Simulation summary

Al3Ni2La (Cmcm)
functional: r2SCAN
L*: 78
redness (a*): -5
CIE 1976 b* coordinate: 3
chroma (C*ab): 6

Cu2Pd3Si (Cmmm)
functional: r2SCAN
ħω_p (intraband, unscreened): 5.79 eV
lowest bare plasma energy over all polarisations: 4.93 eV
lowest bulk plasmon energy: 15.86 eV
plasmonic figure of merit −ε′/ε″ at 633 nm: 0.42
solar energy absorption of an opaque layer: 34 %
daylight transmittance of a 10 nm film: 31 %

ordered Sr2In0.5Ga0.5 (P-1)
functional: r2SCAN
minimum Ga–Ga interatomic distance: 2.56 Å
nearest-neighbour bond length d(Sr–Ga): 3.33 Å
nearest-neighbour bond length d(Sr–In): 3.45 Å

V2TaTi2B6 (Cmmm)
functional: r2SCAN
44 component of the elastic stiffness tensor in Voigt notation: 224 GPa
55 component of the elastic stiffness tensor in Voigt notation: 284 GPa
66 component of the elastic stiffness tensor in Voigt notation: 217 GPa